| compound | symmetry | method | calculated band gap E_g [eV] |
|---|---|---|---|
| NaLa2TaO6 | P21/c | M06-HF | 12.69 |
| Ga6O | R-3m, rhombohedral | v2-sregTM | 0.00 |